At the r2SCAN+rVV10 level, a C atom (in C7H11NZr; bonded to 3 H and N; one of 2 alike) of the adsorbed product of the step O-H* + O-Zr(C5H5)(NMe2)2* → (O)2Zr(C5H5)(NMe2)* + HNMe2 (earlier: ZrCp(NMe2)3 binds at O-H and loses NMe2 as HNMe2) on hydroxylated monoclinic HfO₂(-111) surface (2.3 terminal OH/nm², 2.3 bridging OH/nm²) (coverage 0.76 per nm²) (remark: the product may have lower forms) shows a shortest bond length C-H of 1.09 Å, a longest bond length C-H of 1.10 Å, a bond length C-N of 1.47 Å and a height above the adsorbate-free surface's top heavy atom of 1.4 Å.
At the LAK + Landauer transport level, Sn-decorated Σ3 (112)[1-10] coherent twin boundary of bcc W (substituting for W, 2.71 solute atoms per nm²) (remark: the same calculation in r2SCAN missed its lab check on pure metals' clean boundaries; may not be converged) shows a specific resistance added to the clean boundary's of 0.76 fΩ m², a specific resistance of 1.86 fΩ m², a mean electron reflection probability of 57.7 % and a Landauer conductance per area of 0.3096 ×10¹⁵ S/m².
According to PBEsol ΔSCF on HSE06 geometries, an O atom (bonded to 2 Zn at 1.88 Å and 1 In at 2.09 Å; 2.9 Å from the defect's centre; 1.2 Å into the amorphous InGaZnO4 from the interface) at an O vacancy with added H (charge +1; 0.1 Å into the amorphous SiO2 from the interface) in a stack of model 2 of an amorphous SiO₂ film on amorphous InGaZnO₄ (remark: atoms' shifts narrowly missed their lab check; one small model of the interface; includes a wider rearrangement of the stack) has a core-level O 1s binding-energy shift (relative to the mean line inside the amorphous InGaZnO4 without the defect) of -0.21 eV, an initial-state part of the O 1s shift (relative to the mean line inside the amorphous InGaZnO4 without the defect) of -0.29 eV and a final-state (screening) part of the O 1s shift (relative to the mean line inside the amorphous InGaZnO4 without the defect) of 0.08 eV.
At the BEEF-vdW on rev-vdW-DF2 geometries level, an ordered monolayer of the silanetriol C4H12O3Si (O-H* + R-Si(OH)3 → O-Si(OH)2R* + H2O, R = butyl) on OH-saturated 4H-SiC(0001), each outermost Si carrying one OH (3.49 molecules per nm², 2 per cell) (remark: not checked against measurements; on the hexagonally stacked one of this polytype's two terraces; the silanes aren't cross-linked) shows a reaction energy per molecule (from the uncoated surface and the gas, negative if favourable) of -0.24 eV.
According to r2SCAN+rVV10, the band of the symmetric Cu-C stretch of C bonded to three Cu and O (mixed with the motion of the slab's own bonds; skeletal bend at Cu bonded to C and 9 Cu; one mode per cell) at the reacting site after the step Mo(CO)6 → Mo(CO)5* + CO* on bare copper (111) substrate (0.9 nm² cell) (remark: the product may have lower forms) has a mean length of the stretching bonds of 2.016 Å, a Cartesian force constant between the bond's two atoms (along the bond) of 1.6 eV/Å² and a share of the named motion in the band of 31 %.
At the DD-PBE0 on HSE06 geometries level, Cr on Ti's site in rutile TiO2 in P42/mnm (charge -1, spin 3/2, about D2h symmetry, nucleus: Cr with 6 O at 1.98 to 2.00 Å, part of the defect and with the most spin) (remark: transition-metal guests' couplings missed their lab check; the orbital term is left out, and may be large) shows an isotropic ⁵³Cr hyperfine coupling a of 29.0 MHz and an axial ⁵³Cr hyperfine coupling b (A∥ = a + 2b) of 0.92 MHz.
According to r²SCAN, Al₃Nb in I4/mmm (D022 structure, in shear on (001) along [110], other stresses relaxed) (remark: not checked against measurements; in r2SCAN an instability sets in before the peak) has an engineering shear strain at the peak stress of 24.5 %.
According to ωB97M-V//ωB97X-D3(BJ), the gas-phase protolysis MoO2(acac)2 + HCOOH → MoO2(HCOO)(acac) + Hacac (Hacac: acetylacetone (enol), acac: acetylacetonate) has a Eckart tunneling factor at the highest transition state (100 °C) of 1, a Eckart tunneling factor at the highest transition state (200 °C) of 1, a Eckart tunneling factor at the highest transition state (300 °C) of 1 and a Eckart tunneling factor at the highest transition state (400 °C) of 1.